DFT results

Within revTPSS, Co2FeAl [Fm-3m] is found to have a net magnetization of 1.25 Bohr magnetons per atom. Measurements on it find a saturation moment per atom of 1.38 μB (at 4.2 or 5 K).

FeScO3 [R32] (on the lattice of FeGaO3) was studied in GGA-PBEsol, where its net magnetization equals 0.00 Bohr magnetons per atom.